Computed values

Co at the Σ13 (510)[001] symmetric tilt grain boundary in fcc Cu, X_Cu substitutional at the GB, distance to GB plane 3.5 Å, one X atom per 0.98 nm²
functional: DFT-r2SCAN
remark: this method missed its lab check
segregation energy relative to a substitutional site in bulk Cu (negative = favorable segregation): 0.01 eV